First-principles data

monoclinic hafnium(IV) oxide in P2_1/c, no. 14, interstitial F atom next to La on the Hf site, charge -2, atom: F with 3 Hf at 2.21 to 2.83 Å, 7 O at 2.35 to 2.72 Å and 1 La at 2.47 Å, part of the defect / PBEsol ΔSCF on r²SCAN geometries (remark: such values missed their lab check, which had only other elements) / F 1s core-level shift with respect to F_O in the +1 charge state: -2.00 eV